{"compound": "reaction Ir(C2H4)2(acac)(g) + AlH3(N(CH3)3)(g) → Ir(s) + AlH2(acac)(g) + N(CH3)3(g) + 2 C2H4(g) + 1/2 H2(g)", "system": "acac: acetylacetonate", "method": "ωB97M-V with measured sublimation enthalpies", "remark": "this method missed its lab check", "ΔH(298 K) of reaction [eV]": -1.69}
{"compound": "reaction IrH(PF3)4(g) + 5 Al(CH3)3(g) + 13 H2(g) → IrAl(s) + 4 AlF3(g) + 15 CH4(g) + 4 PH3(g)", "method": "ωB97M(2) with measured sublimation enthalpies and rev-vdW-DF2's formation energy of the solid", "remark": "the same calculation in ωB97M-V missed its lab check", "ΔH(298 K) of reaction [eV]": -17.06}
{"compound": "the reaction Ru(Me-amd)2(CO)2(g) + 7/2 CH3OH(g) → Ru(s) + 11/2 CO(g) + 2 N2(g) + 8 CH4(g)", "system": "Me-amd: N,N'-dimethylacetamidinate", "method": "ωB97M-V with measured sublimation enthalpies", "remark": "this method missed its lab check", "ΔH(298 K) of reaction [eV]": -2.53}
{"compound": "reaction Co(EtCp)2(g) + 2 SiH2Cl2(g) → CoSi2(s) + 2 cyclo[C(CHCH3)CHCHCHCH](g) + H2(g) + 4 HCl(g)", "method": "ωB97M-V with measured sublimation enthalpies and rev-vdW-DF2's formation energy of the solid", "remark": "this method missed its lab check", "ΔH(298 K) of reaction [eV]": 3.10}
{"compound": "reaction 2 RuCp2(g) + 9 SiH2Cl2(g) → Ru2Si3(s) + 4 CpH(g) + 6 SiHCl3(g) + 4 H2(g)", "method": "CCSD(T) with measured sublimation enthalpies and rev-vdW-DF2's formation energy of the solid", "ΔH(298 K) of reaction [eV]": -3.11}
{"compound": "the reaction TaCl5(g) + 9/2 SiH3N(CH3)2(g) → TaSi2(s) + 9/2 CH3NCH2(g) + 5/2 SiCl2(g) + 9 H2(g)", "method": "ωB97M(2) with measured sublimation enthalpies and rev-vdW-DF2's formation energy of the solid", "remark": "the same calculation in ωB97M-V missed its lab check", "ΔH(298 K) of reaction [eV]": 8.16}
{"compound": "the reaction MoO2I2(g) + 3 H2(g) → Mo(s) + 2 H2O(g) + 2 HI(g)", "method": "ωB97M(2) with measured sublimation enthalpies", "remark": "the same calculation in ωB97M-V missed its lab check", "ΔH(298 K) of reaction [eV]": -0.01}
{"compound": "reaction Ti(N(CH3)2)2Cl2(g) + 5/2 [AlI3]2(g) + 13/2 H2(g) → Al3Ti(s) + 2 AlCl(g) + 2 CH3NCH2(g) + 15 HI(g)", "method": "CCSD(T) with measured sublimation enthalpies and rev-vdW-DF2's formation energy of the solid", "ΔH(298 K) of reaction [eV]": 21.75}